HSE06 on r²SCAN+rVV10 geometries predicts that t-Hf0.5Zr0.5O2 (P42/nmc) (epitaxially strained to the (101) plane of the polar phase at 0% biaxial strain, in its own lowest-energy orientation, single Hf16Zr16O64 SQS) (remark: not checked against measurements) has a highest filled level relative to the polar Pca21 film's (aligned at the anions) of -0.19 eV and a lowest empty level relative to the polar Pca21 film's (aligned at the anions) of 0.06 eV.
HSE06 on r²SCAN+rVV10 geometries gives Zn:ZrO2 in the antipolar Pbca phase, 3.12 cation% Zn, with compensating V_O on 1.56% of O sites (epitaxially strained to the (001) plane of the polar phase at -2% biaxial strain, in its own lowest-energy orientation, single Zr31ZnO63 SQS) (remark: not checked against measurements) a highest filled level relative to the polar Pca21 film's (aligned at the anions) of -0.11 eV and a lowest empty level relative to the polar Pca21 film's (aligned at the anions) of -0.06 eV.